Calculated properties

r2SCAN+rVV10 with HSE06 band edges predicts that trigonal Nd2O2Se(0001) on a monoclinic MgMoO4(110) substrate (remark: 4f levels left out) has a valence-band edge of Nd2O2Se above that of MgMoO4 of 2.67 eV and a conduction-band edge of Nd2O2Se above that of MgMoO4 of 0.539 eV. r2SCAN+rVV10 with HSE06 band edges gives tetragonal AgIn5Se8(001) on a cubic Ge(100) substrate a valence-band edge of AgIn5Se8 above that of Ge of -1.29 eV and a conduction-band edge of AgIn5Se8 above that of Ge of -0.782 eV.